Simulation summary

Calculations on RbK₂Cu₂Cl₇ (No. 139) with HSE yield a theoretical smallest direct band-gap energy Eg,dir of 1.44 eV.